| Formula | Symmetry | System | Theory | Remark | Result |
|---|---|---|---|---|---|
| monoclinic Ta4VGe3 | C2/c | Ge_Ta[0], 32-atom cell | HSE12 | - | mean density of states in a window of roughly ±0.4 eV centred on E_F 0.342 states/eV per atom |
| Y6AlSb2 | P-62m | - | PBEsol | - | second-order elastic constant C33 72.85 GPa; second-order elastic constant C44 40.90 GPa; Poisson's ratio from the Hill-averaged bulk and shear moduli 0.292; polycrystalline P-wave velocity 4.312 km s⁻¹; v_t (polycrystal) 2.338 km s⁻¹; Θ_D (elastic) 258.2 K |
| orthorhombic CaFe2Si2 | Fmmm | - | HSE06 | doubtful: the cell isn't fully relaxed | calculated E_gap 0.00 eV |
| cubic YGaF6 | Fm-3m | Va_F[0], 32-atom cell | mTASK | - | net magnetic moment of the simulation cell (spin only) 1 Bohr magnetons; highest spin moment of any atom 0.377 Bohr magnetons |
| tetragonal Ag4SnSe5 | I4/m | Se_Ag[0], 40-atom cell | optPBE-vdW | - | mean density of states in a window of roughly ±0.4 eV centred on E_F 0.434 states/eV per atom |
| Cd4STe3 | P-4m2 | - | r2SCAN | - | lattice constant a 4.533 Å; cell length c 12.66 Å |
| orthorhombic MgZn2S3 | Cmc2_1 | - | DD-r2SCANH | - | calculated E_gap 4.52 eV |
| kesterite-type Cu2ZnGeTe4 | - | Cd_Zn, 1 in 4 | HSE06 | - | calculated energy separation between the highest filled and lowest empty states 0.693 eV |
| tetragonal Ga2SSe2 | I4_1md | Si_Ga, 1 in 12 | r2SCAN | - | calculated largest gap near E_F 1.583 eV; calculated energy separation between the highest filled and lowest empty states 0.000 eV |
| Mn2IrN | P-6m2 | (11-20) surface, 9.2 Å film | HSE06 | - | magnetization M 1.82 μB/atom |
| monoclinic Au3Sn2Sb | C2/c | (010) facet, 8.5 Å film | r2SCAN+D3(BJ)-ATM | - | mean density of states in a window of roughly ±0.2 eV centred on E_F 0.443 states/eV per atom |
| h-TiAl2 | - | Cu_Al (site 3 of 3), 1 in 24 | r2SCAN | - | substitutional energy 0.52 eV |